Within r²SCAN, the (100) surface of CeNi2As2 [P4/nmm] (4.2 Å film) is found to have a work function of 4.2 eV.

the (001) monoclinic strontium lanthanum tin oxide SrLa2SnO6 surface [P2_1/c] (12.0 Å film) was studied in N12-SX, where its calculated electronic band gap equals 3.5 eV.

Y8SiSe3S4 [R-3m] was studied in r²SCAN, where its a-axis lattice constant equals 8.013 angstrom and its lattice parameter c equals 19.61 angstrom.

Within PET-MAD-S 1.6 (machine-learned potential), the (100) surface of Rb2CuAuCl2Br4 [I4/mmm] (7.4 Å film) is found to have a surface energy γ of 0.2 J m-2.

Within r2SCAN+rVV10, a substitutional Ag impurity at the Cu site in tetragonal copper oxide CuO [P4_2/mmc] (1 in 16) is found to have a near-Fermi-level density of states (DOS, window half-width ≈ 0.4 eV) of 0.537 states/eV per atom.

Within PET-OMAD-S (machine-learned potential), tetragonal intermetallic BaPd2InAl [P4/nmm] is found to have an E_f of -0.6 eV/atom.

Within r²SCAN, rhombohedral intermetallic Au3Cu [R-3m] is found to have an a-axis lattice constant of 2.878 angstrom, a lattice parameter c of 27.17 angstrom, a theoretical density of 16.73 g/cm3, a mean nearest-neighbor separation of 2.708 angstrom and a separation of the closest pair of atoms of 2.652 angstrom.

Within HISS, orthorhombic GaSF [Pnnm] is found to have a calculated electronic band gap of 5.2 eV.

the (001) monoclinic intermetallic Pd2AuCu2 surface [C2/m] (12.9 Å film) was studied in WC (remark: doubtful: it includes the strain energy of another functional's geometry), where its surface energy γ equals 2.0 J m-2.

A neutral missing Cu atom in orthorhombic intermetallic Hf4PdCu [Cmmm] (36-atom cell) was studied in optPBE-vdW, where its near-Fermi-level density of states (DOS, window half-width ≈ 0.4 eV) equals 0.664 states/eV per atom.

A neutral Te-on-Hg antisite defect (site 3 of 5) in monoclinic CdHg5Se2Te4 [Cm] (36-atom cell, from the pure elements) was studied in rev-vdW-DF2 (remark: doubtful: it includes the strain energy of another functional's geometry), where its formation energy equals 1.4 eV.

triclinic radium iodide RaI4 [P-1] was studied in r²SCAN, where its hole effective mass (harmonic mean over directions) equals 1.002 m0.

Experiment gives In0.5Ga0.5As (alloy) a band gap of 0.8 eV (polycrystal, 100 K, direct, n = 5e16 to 2.5e18 cm-3, photoconductivity). A neutral Ga-on-In antisite defect in tetragonal ordered In0.5Ga0.5As [P-4m2] (32-atom cell) was studied in evGW@r2SCAN, where its calculated maximum gap around the Fermi energy equals 0.648 eV and its calculated HOMO-LUMO gap equals 0.648 eV.

P substituting for Te (site 1 of 4) in Cd3STe2 [P1] (1 in 8) was studied in r²SCAN, where its ΔE_sub equals 1.6 eV.

Within HSE, hexagonal tungsten telluride WTe2 [P-6m2] (remark: doubtful) is found to have an effective mass of electrons of 0.41 m0.

Within r2SCAN+D3(BJ), the (100) surface of Rb2N3I [P4/mbm] (15.5 Å film) is found to have an E_vac − E_CBM of 1.0 eV.

the (100) tetragonal intermetallic RuIr2Co surface [I4/mmm] (5.6 Å film) was studied in N12 (remark: doubtful), where its near-Fermi-level density of states (DOS, window half-width ≈ 0.2 eV) equals 1.625 states/eV per atom.

A thin (100)-oriented layer of intermetallic Ta2NbAl2 (about 14 Å thick (on the ordered crystal's own axes), with Ga for the outermost Al) was studied in optB88-vdW, where its near-Fermi-level density of states (DOS, window half-width ≈ 0.2 eV) equals 0.626 states/eV per atom.

Within r²SCAN, Ge substituting for Ga (site 1 of 3) in Sr2Ir3AuGa4 [C222] (1 in 12) is found to have a ΔE_sub of 0.1 eV.

A neutral missing Zn atom (next to 10 Zn) in triclinic intermetallic SrAuZn11 [P-1] (26-atom cell) was studied in HSE, where its near-Fermi-level density of states (DOS, window half-width ≈ 0.4 eV) equals 0.291 states/eV per atom.

A substitutional In impurity at the Zn site in tetragonal ordered Mg0.2Hg0.4Zn0.4Se [I-4m2] (1 in 10) was studied in vdW-DF, where its calculated maximum gap around the Fermi energy equals 0.583 eV and its calculated HOMO-LUMO gap equals 0.000 eV.

Within SevenNet-l3i5 (machine-learned potential), a substitutional As impurity at the S site (site 4 of 7) in trigonal ordered Hf0.75Zr0.25S1.75Te0.25 [P3m1] (1 in 28) (remark: doubtful: it includes the strain energy of another functional's geometry) is found to have a ΔE_sub of 2.3 eV.

triclinic ordered CdSi0.75Ge0.25PAs [P1] was studied in vdW-DF3-opt2 (remark: doubtful: it includes the strain energy of another functional's geometry), where its E_f equals -0.1 eV/atom.

monoclinic GaAl2P2Sb [Cm] was studied in HSE, where its calculated electronic band gap equals 1.4 eV.

the (010) monoclinic ordered Mg0.4Cd0.4Zn0.2S surface [Cm] (6.0 Å film) was studied in GGA-PBEsol, where its surface energy γ equals 0.5 J m-2.

A neutral missing S atom (site 2 of 2) in tetragonal ordered K0.5Na0.5LiS [P4mm] (24-atom cell, from the pure elements) was studied in WC (remark: doubtful: it includes the strain energy of another functional's geometry), where its formation energy equals 4.6 eV.

A neutral missing Ca atom in hexagonal intermetallic Ca2PtAl3 [P6_3/mmc] (36-atom cell) was studied in r²SCAN, where its mean outward NN displacement Δr around the defect equals -0.030 angstrom and its maximum atomic displacement in the host lattice equals 0.184 angstrom.

Hf4S7Se [Cm] was studied in r2SCAN+D3(BJ), where its cell volume per atom equals 23 Å3/atom.

Within r²SCAN, the (100) tetragonal intermetallic ZrTiSn surface [I4/mmm] (7.9 Å film) is found to have a work function of 4.1 eV.

the (001) tetragonal intermetallic Ni8Al surface [I4/mmm] (3.5 Å film) was studied in HSE, where its calculated electronic band gap equals 0.0 eV.

Within r2SCAN+rVV10, a neutral missing Ir atom (next to 4 Co and 8 Ir) in orthorhombic intermetallic Ir3Co [Pmmm] (32-atom cell, Ir-rich) (remark: doubtful: it includes the strain energy of another functional's geometry) is found to have a formation energy of 2.3 eV.

Within LDA, Mg4Sn3 [Immm] is found to have a near-Fermi-level density of states (DOS, window half-width ≈ 0.4 eV) of 0.385 states/eV per atom.